Computed values

Calculations on Be4TeSe3 (Amm2) with DFT-r2SCAN yield a highest zone-centre vibration of the computed cell of 562.2 cm⁻¹ and an energy of mixing from BeSe and BeTe in the P42/mnm structure of 30.88 meV/atom.